Relaxed structures from a DFT study of the aqueous oxidation of the Si-H bond of Si(GeH3)3-H (a cluster model of SiGe) by H2O2 with NH3; 3 further explicit waters, its parts already together, multistep oxidation

They can include metastable forms and fragments. Learned potentials proposed many of the starting structures.

The reactants' complex (3 Ge, 21 H, 1 N, 5 O and 1 Si atoms, singlet), relaxed in B3LYP-D4 in a continuum of water:
31
pbc="F F F"
Ge -0.838 -2.554 2.281
Si -0.992 -0.629 0.874
Ge -2.134 1.156 1.98
Ge -2.175 -1.176 -1.131
H 0.384 -0.183 0.537
O 2.676 0.947 -2.286
O 1.328 0.449 -2.425
N 1.622 -2.049 -1.588
O -0.352 2.37 -1.424
O 0.922 3.168 0.845
O 2.886 1.338 0.372
H -0.067 -3.688 1.572
H -2.245 -3.08 2.633
H -0.105 -2.229 3.6
H -3.378 0.627 2.725
H -1.213 1.848 3.009
H -2.601 2.224 0.969
H -3.636 -1.533 -0.786
H -1.551 -2.385 -1.859
H -2.197 0.018 -2.108
H 2.755 1.117 -1.304
H 1.411 -0.533 -2.103
H 1.93 -2.075 -0.614
H 0.753 -2.586 -1.638
H 2.319 -2.562 -2.133
H 0.207 1.628 -1.762
H -1.246 2.002 -1.361
H 0.403 2.97 1.64
H 0.352 2.894 0.082
H 2.598 0.509 0.786
H 2.187 1.997 0.619

The products' complex (3 Ge, 21 H, 1 N, 5 O and 1 Si atoms, singlet), relaxed in B3LYP-D4 in a continuum of water:
31
pbc="F F F"
Ge -2.871 1.754 -0.919
Si -1.383 -0.132 -1.031
Ge -0.757 -0.404 -3.338
Ge -2.65 -2.078 -0.402
H 1.413 0.057 -0.694
O -0.087 0.061 -0.076
O 2.362 0.017 -1.025
N 0.567 -1.524 1.956
O 2.058 0.631 3.102
O 3.987 0.201 1.157
O 0.164 2.059 1.638
H -3.438 1.966 0.506
H -2.163 3.073 -1.316
H -4.082 1.588 -1.867
H 0.064 0.801 -3.859
H 0.114 -1.665 -3.561
H -1.992 -0.54 -4.259
H -1.801 -3.37 -0.493
H -3.891 -2.289 -1.301
H -3.158 -1.986 1.058
H -0.244 -1.857 2.486
H 2.451 0.768 -1.63
H 1.14 -0.88 2.545
H 1.132 -2.328 1.668
H 0.251 -0.959 1.098
H 1.428 1.238 2.645
H 2.801 0.529 2.461
H 3.429 0.17 0.336
H 4.607 0.932 1.014
H 0.045 1.344 0.944
H 0.506 2.826 1.157

An intermediate (3 Ge, 21 H, 1 N, 5 O and 1 Si atoms, singlet), relaxed in B3LYP-D4 in a continuum of water:
31
pbc="F F F"
Ge 0.442 -1.92 -1.283
Si -0.484 0.281 -1.599
Ge 1.011 2.152 -1.656
Ge -0.292 0.011 -4.146
H -1.944 0.532 -1.776
O -1.432 1.507 0.728
O -0.708 0.321 0.285
N -1.895 -1.61 1.836
O 0.425 2.615 2.45
O 0.381 -1.974 3.477
O 1.417 0.077 1.965
H 0.584 -2.441 0.169
H 1.855 -1.966 -1.915
H -0.405 -2.969 -2.045
H 1.377 2.781 -0.289
H 2.347 1.726 -2.315
H 0.457 3.301 -2.536
H 1.097 -0.308 -4.8
H -0.753 1.268 -4.967
H -1.2 -1.115 -4.756
H -0.772 1.954 1.319
H -2.728 -1.246 2.309
H -2.145 -2.46 1.32
H -1.15 -1.828 2.537
H -1.507 -0.888 1.169
H 0.981 1.805 2.398
H 0.925 3.286 1.958
H 0.313 -1.686 4.399
H 0.855 -1.243 3.01
H 2.244 -0.079 1.484
H 0.706 0.114 1.271
